With r2SCAN, we obtain for Ti₄ZrN(100) (space group C2/c) (terminated by half a layer of Zr, with Ti beneath) a mean in-plane tensile surface stress of 1.7 N/m.